Computed values

At the r2SCAN level, tetragonal intermetallic Zr2PtIn8 [P4/mmm] shows a total magnetic moment per atom of 0.00 μB/atom.
According to r2SCAN, triclinic P2TeO7 [P1] has a total magnetic moment per atom of 0.00 μB/atom.
According to r2SCAN, monoclinic rubidium zirconium bromide (RbZr4Br5) [P2_1/m] has a total magnetic moment per atom of 0.00 μB/atom.
According to r2SCAN+U, monoclinic Ca2NiTeO6 [P2_1/c] has a total magnetic moment per atom of 0.00 μB/atom.
At the r2SCAN level, cubic intermetallic GdHg7 [Fm-3m] shows a total magnetic moment per atom of 1.08 μB/atom.
At the r2SCAN level, triclinic potassium nickel chromium sulfide (K2NiCr9S16) [P-1] (remark: the magnetic order is undecided) shows a total magnetic moment per atom of 0.36 μB/atom.
According to PBE, orthorhombic rubidium lithium vanadium selenide (Rb2LiVSe4) [Fddd] has a total magnetic moment per atom of 0.00 μB/atom.
At the r2SCAN+rVV10 level, cubic Na3Sb [Fm-3m] shows a total magnetic moment per atom of 0.00 μB/atom.
At the r2SCAN level, orthorhombic strontium nickel zinc silicide (SrNi4ZnSi3) [Cmcm] shows a total magnetic moment per atom of 0.00 μB/atom.
At the r2SCAN level, cubic cesium sodium iridium fluoride (Cs2NaIrF6) [Fm-3m] shows a total magnetic moment per atom of 0.00 μB/atom.
According to r2SCAN, tetragonal intermetallic BaPtSn2Bi [I4mm] has a total magnetic moment per atom of 0.00 μB/atom.
At the r2SCAN+U level, orthorhombic silver nickel oxide (AgNi3O4) [Cmmm] shows a total magnetic moment per atom of 0.00 μB/atom.
At the r2SCAN level, monoclinic intermetallic Ni9Bi [C2/m] (remark: the magnetic order is undecided) shows a total magnetic moment per atom of 0.59 μB/atom.
According to r2SCAN, orthorhombic intermetallic Hf4CuAl2 [Cmmm] has a total magnetic moment per atom of 0.00 μB/atom.
According to r2SCAN+rVV10, rhombohedral ordered CsBr0.5Cl0.5 [R-3m] has a total magnetic moment per atom of 0.00 μB/atom.
According to r2SCAN, tetragonal intermetallic LiTiPtGa [P4/nmm] has a total magnetic moment per atom of 0.00 μB/atom.
According to PBE, orthorhombic intermetallic TaOs2 [Pnma] has a total magnetic moment per atom of 0.00 μB/atom.
At the r2SCAN level, hexagonal zirconium nickel zinc hydride (Zr3Ni3Zn3H2) [P-62m] shows a total magnetic moment per atom of 0.00 μB/atom.
At the r2SCAN level, monoclinic scandium cobalt germanide (Sc2CoGe2) [C2/m] shows a total magnetic moment per atom of 0.00 μB/atom.
According to r2SCAN+D4, orthorhombic mercury bromide (HgBr2) [Pnma] has a total magnetic moment per atom of 0.00 μB/atom.
According to r2SCAN, triclinic Cu3Fe3Ge2S10 [P1] has a total magnetic moment per atom of 0.00 μB/atom.
According to r2SCAN, tetragonal intermetallic FeNiPdPt [P4_2/mmc] has a total magnetic moment per atom of 1.26 μB/atom.
At the r2SCAN level, hexagonal intermetallic Ca4La3Au3 [P6_3mc] shows a total magnetic moment per atom of 0.00 μB/atom.
At the PBE+U level, cubic potassium nickel fluoride (KNi2F6) [Fm-3m] shows a total magnetic moment per atom of 0.33 μB/atom.